Simulation summary

[PBEsol] Na3TeF (Pm-3m, cubic): static dielectric constant = 10.5
[PBEsol] Mg3Zn2 (P-3m1): volume = 19.5 Å³ per atom